Simulation summary

At the r2SCAN+rVV10 with PBEsol's Born charges and ε∞ level, B1 MgO with 1 substitutional Be on the Mg sublattice per 16-formula-unit supercell ((111) film at +1% biaxial strain, space group Cm, pseudocubic axes a ≤ b ≤ c, single domain at 0 K and fixed strain) (remark: not checked against measurements; r2SCAN+rVV10 misses the rise in permittivity seen in real (Be,Mg)O films) shows an out-of-plane dielectric constant between fields of ±1 MV/cm of 9.95, a change in out-of-plane polarization from 0 to 1 MV/cm of 0.79 μC/cm² and a capacitive energy density at 1 MV/cm (E ⊥ film plane) of 0.40 J/cm³.
At the DFT (LDA) level, (Nb, N) co-substituted perovskite SrTiO<sub>3</sub> (1 Nb on Ti sites and 1 N on O sites per 4 formula units) (lowest-energy config. found, stress = 0, SG P4, pseudocubic a ≤ b ≤ c, single domain, 0 K, const. strain) (remark: the same calculation in r2SCAN+rVV10 missed its lab check; functionals disagree on whether it's polar; the cell is polar, so this may be a frozen ferroelectric's response; omits the quantum motion that keeps real SrTiO3 non-polar) shows an a-axis large-signal dielectric constant κ for a ±1 MV/cm field swing of 158, a field-induced polarization along a at 1 MV/cm of 13.87 μC/cm² and a W<sub>st</sub> (1 MV/cm, E ∥ a) of 5.62 J/cm³.
According to DFT (LDA), rutile TiO2 with 2 Y for Ti and 1 O vacancy in 8 formula units (lowest arrangement found, (001) film at 0% biaxial strain, space group Imm2, the ideal rutile cell's axes a ≤ b, single domain at 0 K and fixed strain) (remark: the same calculation in r2SCAN+rVV10 missed its lab check; undoped rutile TiO2 comes out much too soft) has an out-of-plane dielectric constant between fields of ±1 MV/cm of 39.5, a change in out-of-plane polarization from 0 to 1 MV/cm of 3.40 μC/cm² and a capacitive energy density at 1 MV/cm (E ⊥ film plane) of 1.70 J/cm³.
According to r2SCAN+rVV10 with PBEsol's Born charges and ε∞, perovskite-phase SrTiO<sub>3</sub> with Ba occupying 3 of the Sr sites in 8 formula units (one quasi-random cell, stress-free, space group Cm, pseudocubic axes a ≤ b ≤ c, single domain at 0 K and fixed strain) (remark: this method missed its lab check; seems to include a switch that may be irreversible; the cell is polar, so this may be a frozen ferroelectric's response; omits the quantum motion that keeps real SrTiO3 non-polar) has an a-axis large-signal dielectric constant κ for a ±1 MV/cm field swing of 261, an electric-field-induced polarisation at 1 MV/cm along the stiffer of the ±a directions of 7.83 μC/cm², an energy storage density at 1 MV/cm along the a axis, in the stiffer sense of 3.43 J/cm³, a dielectric polarisation induced along a by a 1 MV cm⁻¹ field in the higher-permittivity sense of 38.25 μC/cm² and a stored energy density ∫E dP from 0 to 1 MV/cm along a, in the softer sense of 3.74 J/cm³.
According to r2SCAN+rVV10 with PBEsol's Born charges and ε∞, anatase TiO2 with 4 interstitial H and 1 Ti vacancy in 16 formula units (most stable configuration found, cell and ions fully relaxed, P-4 symmetry, ideal anatase axes (a ≤ b), single-domain response at fixed strain, T = 0 K) (remark: this method missed its lab check) has a large-signal ε<sub>r</sub> (E ∥ b, ±1 MV/cm) of 59.5, an induced dielectric polarization P<sub>ind</sub> (E ∥ b, 1 MV/cm) of 5.18 μC/cm² and a stored energy density U under an electric field of 1 MV/cm along b of 2.56 J/cm³.
According to DFT (LDA), (Ta, N) co-substituted perovskite SrTiO<sub>3</sub> (1 Ta on Ti sites and 1 N on O sites per 8 formula units) (lowest-energy config. found, stress = 0, SG P1, pseudocubic a ≤ b ≤ c, single domain, 0 K, const. strain) (remark: the same calculation in r2SCAN+rVV10 missed its lab check; seems to include a switch that may be irreversible; the cell is polar, so this may be a frozen ferroelectric's response; omits the quantum motion that keeps real SrTiO3 non-polar) has an a-axis large-signal dielectric constant κ for a ±1 MV/cm field swing of 191, an electric-field-induced polarisation at 1 MV/cm along the stiffer of the ±a directions of 11.67 μC/cm², an energy storage density at 1 MV/cm along the a axis, in the stiffer sense of 4.51 J/cm³, a dielectric polarisation induced along a by a 1 MV cm⁻¹ field in the higher-permittivity sense of 22.07 μC/cm² and a stored energy density ∫E dP from 0 to 1 MV/cm along a, in the softer sense of 5.13 J/cm³.
According to r2SCAN+rVV10 with PBEsol's Born charges and ε∞, rutile TiO2 with 1 Ge for Ti in 8 formula units ((110) film at 0% biaxial strain, space group C2/m, the ideal rutile cell's axes a ≤ b, single domain at 0 K and fixed strain) (remark: this method missed its lab check; for one orientation of the dopants; seems to include a switch that may be irreversible; undoped rutile TiO2 comes out much too soft) has an out-of-plane dielectric constant between fields of ±1 MV/cm of 216, a change in out-of-plane polarization from 0 to 1 MV/cm of 19.00 μC/cm² and a capacitive energy density at 1 MV/cm (E ⊥ film plane) of 8.83 J/cm³.
At the DFT (LDA) level, anatase TiO<sub>2</sub>:Zr (2 Zr_Ti per 8 f.u.) (single SQS, relaxed to zero stress, space group P-1, ideal anatase axes with a ≤ b, single domain at 0 K and constant strain) (remark: the same calculation in r2SCAN+rVV10 missed its lab check) shows an a-axis large-signal dielectric constant κ for a ±1 MV/cm field swing of 74.1, a field-induced polarization along a at 1 MV/cm of 6.47 μC/cm² and a W<sub>st</sub> (1 MV/cm, E ∥ a) of 3.11 J/cm³.